Calculated properties

Formula  Case  Method  Remark  Shortest bond length W-F [Å]  Longest bond length W-F [Å]  Bond length W-W (to the surface) [Å]  Height above the adsorbate-free surface's top heavy atom [Å]
bare W(110) surface  W atom (in F3W; bonded to 3 F, and to 2 W of the surface) of the adsorbed product of the step WF4* → WF3* + F* (earlier: WF6 dissociates at its bond to F, then the fragment gives F to the face), areal coverage of 0.88 per square nanometer  r2SCAN+rVV10  the product may have lower forms  1.90  2.01  2.57  2.0